Computed values

Compound	Space group	expt.	Functional	Remark	Formation energy [eV/atom]
24R-SiC	No. 160	SiC (β, cubic, F-43m): formation enthalpy = -65.3 kJ/mol (298 K)	PET-MAD-S 1.6 (machine-learned potential)	-	-0.34
monoclinic ordered Ge0.25Si0.75O2	No. 5	-	DFT-LDA	doubtful: it includes the strain energy of another functional's geometry	-2.72
hexagonal Zn5Y	No. 191	-	optB88-vdW	doubtful: it includes the strain energy of another functional's geometry	-0.29
trigonal AlLaO3	No. 156	AlLaO3 (perovskite, R-3c): formation enthalpy = -1801.6 kJ/mol (298 K)	r2SCAN meta-GGA	-	-2.93
hexagonal Cu5Ni4Co	No. 187	-	PET-OMat-S (machine-learned potential)	-	0.05
elpasolite InAgCs2Cl6	-	-	r2SCAN meta-GGA	-	-1.69
orthorhombic TaBiSe4	No. 65	-	revPBE	doubtful: it includes the strain energy of another functional's geometry	-0.28
LiWO2	R-3m	-	r2SCAN+rVV10	doubtful: it includes the strain energy of another functional's geometry	-1.96
tetragonal GeGa2Se2Te2	No. 119	-	SevenNet-0 (machine-learned potential)	-	-0.18
tetragonal ordered MgSe0.8Te0.2	No. 119	-	PET-OMat-S (machine-learned potential)	-	-1.17
rhombohedral GaBPSb	No. 160	-	rev-vdW-DF2	-	0.01
HfSnGe2O8	P2/m	-	revTPSS	doubtful: it includes the strain energy of another functional's geometry	-2.12
orthorhombic ordered Al1.5Ga1.5N2As	No. 38	-	PBE+D3(BJ)	-	-0.27
tetragonal ordered PbZr0.5Ti0.5O3	No. 123	-	WC	doubtful: it includes the strain energy of another functional's geometry	-2.40
Li2Ca2SbAs	Pmm2	-	PET-MAD-S 1.6 (machine-learned potential)	-	-1.01
sulvanite NbCu3Se4	-	-	MACE-MPA-0+D3(BJ) (machine-learned potential)	-	-0.44
orthorhombic ordered Sn0.5Si1.5GeC	No. 38	-	GGA-PBEsol	-	0.37
cubic CuTa3	No. 221	-	PET-OMat-S (machine-learned potential)	-	0.13
alpha-quartz SiO2	No. 154	formation enthalpy = -910.94 kJ/mol (alpha quartz)	rSCAN	doubtful: it includes the strain energy of another functional's geometry	-3.07
rhombohedral NiMo6Se8	No. 148	-	GGA-PBEsol	-	-0.45
tetragonal Zn6STe5	No. 115	-	r2SCAN meta-GGA	-	-0.61
tetragonal ZrFe2Si2	No. 139	-	MACE-MPA-0 (machine-learned potential)	-	-0.65
trigonal Mo3W2HfC6	No. 156	-	GGA-PBE	-	-0.17
rhombohedral ordered Cd0.5Zn0.5SiO3	No. 146	-	GGA-PBEsol	doubtful: it includes the strain energy of another functional's geometry	-2.17